monoclinic InGa₂As₃ (Cc, monoclinic), As on the In site, under the most favorable growth conditions for the defect by r2SCAN+rVV10 with HSE06 band edges -> formation energy with Fermi level in mid gap 1.50 eV
rhombohedral MnSc₃S₆ (R3, rhombohedral), vacancy-mediated S self-diffusion, path: the easiest by r2SCAN on a learned potential's paths -> migration barrier 0.80 eV
hexagonal vanadium diboride, boron–vanadium anti-site defect pair, charge: 0 by DFT (r2SCAN) -> energy to exchange two nearby atoms 7.66 eV
monoclinic MnSe₅ (P2/m, monoclinic) by hybrid DFT (HSE06) -> theoretical layer band gap 0.80 eV